compound & space group & system & method & remark & result \\
\hline
MoRu4Al3 & I4/mmm & Ir substitutional on Ru (Ir(Ru)), 1 in 16 & r2SCAN+rVV10 & doubtful & N(E) within ~0.4 eV of EF 0.351 states/eV per atom \\
TiWSi & Pnma & - & HSE12 & - & N(E) within ~0.4 eV of EF 0.310 states/eV per atom \\
IrRh4 & R-3m & - & HSE06 & - & N(E) within ~0.4 eV of EF 0.872 states/eV per atom \\
Nb6FeSn2 & P31m & - & HSE06 & - & N(E) within ~0.4 eV of EF 0.533 states/eV per atom \\
Ti6ZnAs2 & P31m & - & WC & - & N(E) within ~0.4 eV of EF 0.809 states/eV per atom \\
LaIrPtGa2 & Cmme & Sn substitutional on Ga (Sn(Ga)) (5-fold site), 1 in 12 & MS-B86bl & - & N(E) within ~0.4 eV of EF 0.520 states/eV per atom \\
Cr4AgZnS8 & I-4m2 & - & HSE06 & - & N(E) within ~0.4 eV of EF 0.245 states/eV per atom; spin polarization P close to the Fermi level 58.45 %; largest local spin magnetic moment μ_spin 2.906 μ_B \\
Sc5Se4 & I4/m & neutral Sc vacancy (V(Sc)) (4-fold site), 27-atom cell & HISS & - & N(E) within ~0.4 eV of EF 0.628 states/eV per atom \\
Ni5GaAs & P4/mmm & Co substitutional on As (Co(As)), 1 in 4 & GAM & - & N(E) within ~0.4 eV of EF 0.879 states/eV per atom; spin polarization P close to the Fermi level -28.63 %; total magnetic moment per cell 3.882 μ_B; largest local spin magnetic moment μ_spin 2.131 μ_B \\
La6AuGa & C2/m & Ge substitutional on Ga (Ge(Ga)), 1 in 4 & r2SCAN & - & N(E) within ~0.4 eV of EF 0.965 states/eV per atom \\
SrAu3Ge & C2/m & - & r2SCAN+SOC & doubtful: the average over energy may be far from the value at the Fermi level itself, and can even change the other way & N(E) within ~0.4 eV of EF 0.364 states/eV per atom \\
Ti6CuAl & P-6m2 & neutral Ti vacancy (V(Ti)) (site 2 of 2), 24-atom cell & HSE06 & - & N(E) within ~0.4 eV of EF 0.825 states/eV per atom \\
Pt2AgGa & P4/mmm & - & r2SCAN+SOC & - & N(E) within ~0.4 eV of EF 0.246 states/eV per atom \\
CaAuAl & Pnma & - & HSE06 & - & N(E) within ~0.4 eV of EF 0.341 states/eV per atom \\
CrNi7 & P4/mmm & neutral Ni vacancy (site 3 of 3), 32-atom cell & PBEsol & - & N(E) within ~0.4 eV of EF 1.582 states/eV per atom; largest local spin magnetic moment μ_spin 1.095 μ_B \\
V4MoCr3 & Pmmm & - & LDA (VWN) & - & N(E) within ~0.4 eV of EF 0.976 states/eV per atom \\
Hf2Al2Si2C5 & R3m & Cd substitutional on Al (Cd(Al)) (3-fold site), 1 in 8 & HSE06 & - & N(E) within ~0.4 eV of EF 0.114 states/eV per atom \\
SbAs2Se6 & C2/c & Sn substitutional on As (Sn(As)), 1 in 8 & PBEsol & - & N(E) within ~0.4 eV of EF 0.275 states/eV per atom \\
CaZrIr2 & P4/mmm & neutral Zr-on-Ir antisite defect (Zr(Ir)), 32-atom cell & r2SCAN+SOC & - & N(E) within ~0.4 eV of EF 0.468 states/eV per atom \\
Sc2V2Ge2N & I4/mmm & Sn substitutional on Ge (Sn(Ge)), 1 in 10 & HSE06 & doubtful: the cell isn't fully relaxed & N(E) within ~0.4 eV of EF 0.395 states/eV per atom \\
InHf3Zr2N4 & Cm & - & r2SCAN & - & N(E) within ~0.4 eV of EF 0.435 states/eV per atom; formation energy referenced to the C2/m phases of InHf5N4 and InZr5N4 -9.804 meV per atom \\
Co3Pt2Cu3 & Pmmm & - & r2SCAN+rVV10 & - & N(E) within ~0.4 eV of EF 0.510 states/eV per atom; spin polarization P close to the Fermi level -53.52 %; largest local spin magnetic moment μ_spin 2.131 μ_B \\
SrY2Al9 & R-3m & - & HSE06 & - & N(E) within ~0.4 eV of EF 0.361 states/eV per atom \\
ScMnGe & P4/nmm & Re substitutional on Mn (Re(Mn)), 1 in 8 & PBEsol & - & N(E) within ~0.4 eV of EF 0.790 states/eV per atom; spin polarization P close to the Fermi level -7.70 %; total magnetic moment per cell 14.66 μ_B; largest local spin magnetic moment μ_spin 2.214 μ_B \\